Computed values

* Hf(OiPr)4 adsorbed on amorphous SiO2 with 4.1 OH per nm², coverage 0.34 per nm², reacted: split into HfC9H21O3 (on O) and C3H7O (on Si), 1 Hf-O bond opened: rev-vdW-DF2//r²SCAN+rVV10 (remark: the same calculation in r2SCAN+rVV10 missed its lab check; one small patch, and a learned potential made the glass; counts from the monomer, though the vapour can be largely dimers; the surface is metastable, as it has a lower form; other products may be lower) reactive adsorption energy from the gas (negative if exothermic) -1.57 eV
* CuAl2 in I4/mcm, off-center C on Al's site: RPBE (remark: not checked against measurements) formation energy relative to that of C's most stable site (extreme Cu-rich limit, where a native defect costs no energy) 1.01 eV, formation energy relative to that of C's most stable site (extreme Al-rich limit, where a native defect costs no energy) 1.38 eV, formation energy relative to that of C's most stable site (chemical potentials midway between their two extremes) 1.20 eV
* rock-salt MgO, V_Mg, charge +2, spin 2, about D4h symmetry, nucleus: Mg with 6 O at 2.06 to 2.11 Å, 4.74 Å from the atom with the most spin, mean of 2 alike: hybrid DFT (HSE06) (remark: HSE06, which gave the structure, may spread the hole too far; the isotropic part lacks core polarization) principal ²⁵Mg hyperfine value (smallest in size) 0.25 MHz, principal ²⁵Mg hyperfine value (middle in size) 0.56 MHz, principal ²⁵Mg hyperfine value (largest in size) 0.56 MHz
* reaction Pt(CH3)2(CO)2(g) + SiH3CH3(g) → PtSi(s) + 2 CO(g) + 3/2 H2(g) + 3 CH3(g): rev-vdW-DF2 (remark: this method missed its lab check, putting depositions too far uphill) electronic reaction energy 4.85 eV, reaction free energy with each gas at 1 bar (200 °C) 1.53 eV, reaction free energy with each gas at 1 bar (300 °C) 0.94 eV, reaction free energy with each gas at 1 bar (400 °C) 0.35 eV
* amorphous oxide with a metal composition of In:Ga:Zn = 4:1:1, O atom (bonded to 3 In and 1 Zn; 3.76 Å from the defect) at interstitial H (charge -1; as H on metal; nearest metals In at 1.9 Å, In at 2.1 Å, In at 2.9 Å, In at 3.0 Å and Zn at 3.4 Å): HSE06 on r²SCAN geometries (remark: such values missed their lab check; a learned potential made the glass; usually not the lowest form at this charge; the sign means little, as η is near 1) quadrupole coupling C_Q of ¹⁷O 1.71 MHz
* Mo native oxide, modeled as a-MoO3 with 4.1 OH/nm², reaction O-H* + Ru(dmbd)(CO)3 → O-Ru(CO)3(dmbd·H)* (Ru(dmbd)(CO)3 = tricarbonyl(2,3-dimethylbutadiene)ruthenium), cell footprint 1.46 nm²: HSE06-D3(BJ)//r²SCAN+rVV10 (remark: not checked against measurements; a structure isn't fully relaxed; its electronic state is in doubt; one patch of a glass that a learned potential made) reaction energy (from the separated reactants to the adsorbed products, with the surface annealed) -1.21 eV
* BN in F-43m, Ti on B's site, with the pure elements as reservoirs: hybrid DFT (HSE06) (remark: a hybrid suits this metal reservoir poorly; not checked against measurements) formation energy with Fermi level in mid gap 5.53 eV, most stable charge with Fermi level in mid gap 1 e, formation energy with Fermi level at valence band top (charge +1) 2.63 eV, formation energy with Fermi level at valence band top (charge 0) 5.88 eV, formation energy with Fermi level at valence band top (charge -1) 11.31 eV
* gaseous GeF, name: fluorogermylidyne radical: B2GP-PLYP-D3(BJ)//ωB97X-D3(BJ) (remark: not checked against measurements) vertical ionization energy 7.56 eV, adiabatic ionization energy 7.47 eV, vertical electron affinity 0.83 eV, adiabatic electron affinity 0.92 eV, anion vertical detachment energy 1.00 eV